Simulation summary

At the r²SCAN level, selenium substituting for oxygen (Se_O) in InGaZnO4 (P2/m, No. 10) (q = 0 defect on the O lattice site whose nearest neighbours are 1 Ga (1.94 Å) and 3 In (2.21–2.23 Å), Ga/Zn row-ordered structure) shows a Bader effective charge of an individual O atom at a distance of 4.2 Å from the defect center of -1.31 e, a Bader effective charge of an individual O atom at a distance of 4.6 Å from the defect center of -1.30 e, a Bader effective charge of an individual O atom at a distance of 5.2 Å from the defect center of -1.30 e and a mean Bader charge per atom for 3 O atoms lying 5.3 Å from the defect center of -1.30 e.